Simulation summary

According to HSE06 hybrid DFT, N on O's site next to Sn on Ga's site in InGaZnO4 (P2/m) (Ga and Zn ordered in rows, charge +1, spin 1/2, on the O site with 2 Ga and 2 Zn at a mean 2.03 Å, about C1 symmetry, nucleus: Zn with 4 O at 1.93 to 2.04 Å, 2.52 Å from the atom with the most spin) has a spin density integrated over the atom's Voronoi cell of 0.017 electrons, an integrated s spin density inside the atomic PAW sphere of -0.004 electrons, an integrated p spin density inside the atomic PAW sphere of -0.003 electrons and a d-orbital spin population in the atom's PAW sphere of 0.018 electrons.

According to r2SCAN meta-GGA, O trapped at a vacancy of Rh in RhAl (Pm-3m) (O next to 4 Al and 1 Rh) has an O LVM energy (lowest of 3 modes, fixed host) of 37 meV, a second-lowest of the three local vibrational mode energies of O (host atoms fixed) of 37 meV and an energy of the highest of the three local vibrational modes of O in a frozen host lattice of 55 meV.

According to r²SCAN-D4//PBE0-D3(BJ), the gas-phase reaction Si(SiH3)Cl3 → Si(SiH3)Cl2 + Cl has a ΔH$_{diss}$(298 K) of the bond of 437.3 kJ/mol.

According to PBE0-D3(BJ)//ωB97X-D3(BJ), the reactant complex of the gas-phase abstraction Ir(EtCp)(cod) + OH → Ir(cyclo[C(CH2CH2)CHCHCHCH])(cod) + H2O (doublet; cod: 1,5-cyclooctadiene) (remark: not checked against measurements) has a H$_{rel}$ (298 K, separated reactants as zero) of -52.3 kJ/mol.

At the HSE06 on r²SCAN geometries level, an In atom (bonded to 5 O; to 6 O without the defect; 2.38 Å from the defect) at an O vacancy (charge +2; the missing O was bonded to 4 In; nearest metals In at 2.4 Å, In at 2.6 Å, In at 2.6 Å, In at 2.7 Å and Ga at 3.8 Å) in amorphous In-Ga-Zn oxide (In:Ga:Zn = 3:2:1) (remark: such values missed their lab check, which had only other elements; a learned potential made the glass) shows a C_Q(¹¹⁵In) of 265 MHz.

At the harmonic transition-state theory on r²SCAN+rVV10//rev-vdW-DF2 level, the surface reaction COH_ads → OH_ads + C$_{ads}$ at the N/Ti-terminated (100) surface of TiN (remark: the same calculation in rev-vdW-DF2 missed its lab check on barriers) shows a log10 of the rate constant of the forward reaction in s⁻¹ at 200 °C of 10.1, a log10 of the rate constant of the forward reaction in s⁻¹ at 300 °C of 10.5, a log10 of the rate constant of the forward reaction in s⁻¹ at 400 °C of 10.9 and a log10 of the reverse rate constant in s⁻¹ at 300 °C, per site at unit coverages of 1.5.

At the B3LYP-D4/C-PCM level, H$_{2}$SO$_{4}$-induced splitting of MoO$_{2}$(OH)-OMoO$_{2}$OH (MoO$_{3}$ model cluster) at its Mo–O bond under aqueous conditions (route starting with metal binding of the new group, in 1 M pre-associated etchant with 3 extra explicit solvent waters) (remark: this method missed its lab check; rough, as its top isn't a saddle; the metal has fewer neighbors than in many solids, so may react far more easily than its film; the metal may hold too few waters; ωB97M-V's barriers on metals are below measured ones; forms with a further bridge, which can be much lower, were left out) shows an increase in Gibbs energy at 25 °C across the pair of points setting the barrier in ωB97M-V of 29.0 kJ/mol.

At the transition-state theory on r²SCAN+rVV10 level, the reaction [C6H4N3]* + Hf(NMe2)4 → NMe2* + [C6H4N3]Hf(NMe2)3 (Hf(NMe2)4 = tetrakis(dimethylamido)hafnium) at a full inhibitor layer of benzotriazole (bound by benzotriazole + NH2* → C6H4N3* + NH3; 3.4 per nm²) on a-Si$_{3}$N$_{4}$ slab terminated by NH$_{2}$ (4.3 nm⁻²) and NH (4.3 nm⁻²) (lateral cell area 1.16 nm², under 10 Pa of gas) (remark: not checked against measurements; from a constrained structure, not a true saddle; its edge-sharing tetrahedra may be unusually reactive; one patch of a glass that a learned potential made; the slab has a lower form; with estimated vibrations) shows an Arrhenius activation energy of the reaction from the adsorbed state at 250 °C of 3.18 eV, a log₁₀ of the Arrhenius prefactor for the surface reaction starting from the adsorbed state, in s⁻¹, at 250 °C of 8.6, a lg(k/s⁻¹) for the reaction starting from the adsorbed state, 250 °C of -22.1 and a log10 of the reaction probability per surface collision at 250 °C of -35.2.